Calculated properties

| crystal | symmetry | functional | result |
|---|---|---|---|
| RuMo₂Te₄ | P1 | hybrid DFT (HSE06) | theoretical bandgap energy 0.54 eV |
| Sr6P3N | R-3c | DFT (r2SCAN) | ion-clamped dielectric constant (r²SCAN) 7.35 |